DFT results

HSE06 hybrid DFT run on Li3Mn2NpS6 (space group C2/m) finished: calculated bandgap Eg for a single spin orientation = 3.35 eV